Calculated properties

| Formula | Space group | Functional | Remark | Total magnetic moment per atom [μB per atom] |
|---|---|---|---|---|
| Fe₂Si₂Tm | I4/mmm | DFT (PBE) | 4f moments left out | 0.00 |